DFT results

Crystal; Symmetry; Case; Theory; Remark; Result
CNV2; P4/mmm, #123; (110)-plane biaxial strain: -2.4%, cell clamped out of plane; PET-OMat-S (machine-learned potential); without LO-TO splitting; highest phonon wavenumber at q = 0 (without LO–TO splitting) 685 cm^-1
Al6P5As; P3m1; -; GFN1-xTB (tight binding); -; bulk elastic modulus 69 GPa